First-principles data

At the PBEsol+D3(BJ) level, S on the P site (S_P) (site 1 of 3) in GaAl5P3As3 [P3m1] (sublattice concentration 1/9) (remark: doubtful) shows a net μ_spin per cell of 0.496 μ_B and a highest spin moment of any atom of 0.015 μ_B.
According to PBEsol, As on the O site (As_O) (site 1 of 2) in GeHfO4 [P63mc] (sublattice concentration 1/24) has a net μ_spin per cell of 1 μ_B and a highest spin moment of any atom of 0.325 μ_B.
According to PBE+D3(BJ), a neutral Ga monovacancy (V_Ga) in InGaO3 [R3c] (40-atom host supercell) has a net μ_spin per cell of 3 μ_B and a highest spin moment of any atom of 0.374 μ_B.
At the PBEsol level, Au substituting for Cu in IrCo2CuAl4 [R-3m] (1 in 4) (remark: doubtful) shows a net μ_spin per cell of 0.955 μ_B.
At the PBE+D3 level, Se on the I site (Se_I) (2-fold site) in a sheet of TeI (sublattice concentration 1/16) (remark: doubtful: the moment doesn't fit the electron count, so bands are partly filled on this k-mesh) shows a net μ_spin per cell of 0.500 μ_B and a highest spin moment of any atom of 0.061 μ_B.
According to PBEsol, Ta on the Mo site (Ta_Mo) in cubic Na2MoO4 (sublattice concentration 1/4) has a net μ_spin per cell of 1 μ_B and a highest spin moment of any atom of 0.183 μ_B.
At the revPBE level, the neutral N self-interstitial (N_i) in β-Si3N4 [P63/m] (28-atom host supercell) shows a net μ_spin per cell of 1 μ_B and a highest spin moment of any atom of 0.379 μ_B.
According to r2SCAN, neutral Li in an interstitial position (Li_i) in LaTaO4 [C2/c] (24-atom host supercell) (remark: doubtful) has a net μ_spin per cell of 0.005 μ_B and a highest spin moment of any atom of 0.003 μ_B.
At the PBEsol level, a neutral Nb-on-Si antisite (site 2 of 2) in ScSi2NbO8 [I-4m2] (36-atom cell) (remark: doubtful) shows a net μ_spin per cell of 0.999 μ_B.
At the PBE+D3(BJ) level, Se on the F site (Se_F) in fluorite CaF2 (sublattice concentration 1/16) shows a net μ_spin per cell of 1 μ_B and a highest spin moment of any atom of 0.475 μ_B.
According to PBE0, Bi substituting for Se (site 3 of 4) in W4S3Se4Te [P3m1] (1 in 12) has a net μ_spin per cell of 1 μ_B and a highest spin moment of any atom of 0.202 μ_B.
At the SCAN level, a neutral Mg monovacancy (V_Mg) in MgZnO2 [Cm] (32-atom simulation cell, -2% equibiaxial strain parallel to (10-10)) shows a net μ_spin per cell of 2 μ_B and a highest spin moment of any atom of 0.297 μ_B.